Simulation summary

r²SCAN+rVV10 predicts that barium-doped ZrO2, monoclinic P21/c polymorph, 6.25% cation-site substitution, 3.12% of O sites vacant as compensation (clamped to the polar phase's (111) plane at 0% biaxial strain, in its own lowest orientation, one quasi-random Zr30Ba2O62 cell) (remark: the monoclinic phase is strongly distorted) has a volume/cation of 33.73 Å³ and a σin-plane, mean (+ tensile, − compressive) of -6.7 GPa.
ωB97M-V//PBE0-D3(BJ) predicts that the gas-phase reaction Cu(P(CH3)3)Cp → CuCp + P(CH3)3 (remark: not checked against measurements; unsure, as CCSD(T) disagrees) has a molar enthalpy of reaction at 298 K of 205.5 kJ mol⁻¹.
r²SCAN+rVV10 predicts that HfI4 adsorbed on a full inhibitor layer of acetylacetone (enol) (bound by Hacac → C5H7O2* + ½ H2; 2.7 per nm²) on clean Cu(111) (1.48 nm² cell) (remark: not checked against measurements; it binds more strongly between the inhibitors) has an adsorption energy of the intact molecule, negative when bound of -0.51 eV.
scalar-relativistic CCSD(T) predicts that an isolated neutral S–Nb atom pair (lowest electronic state found, relative to the separate atoms) (remark: not checked against measurements) has an interatomic potential at 1.2 Å of 45.57 eV, an interatomic potential at 1.3 Å of 28.04 eV, an interatomic potential at 1.4 Å of 16.17 eV, an interatomic potential at 1.5 Å of 8.152 eV, an interatomic potential at 1.6 Å of 2.753 eV and an interatomic potential at 1.8 Å of -3.104 eV.